Calculated properties

r2SCAN+U predicts that Ba3CrO5 (No. 140) has a volume of 17.3 Å³/atom. r²SCAN gives SrCaSi (No. 62) a density of 2.85 g/cm³, an energy above competing phases of -20 meV/atom and a cohesive energy of 3.40 eV/atom. r2SCAN+rVV10 predicts that PbSc2Te4 (No. 12) has a lattice thermal conductivity in its best direction at 300 K by the Boltzmann equation in r2SCAN of 1.67 W/(m K). r2SCAN+rVV10 predicts that KCu2TaSe4 (No. 40) has a magnetic moment of 0.00 μB/atom.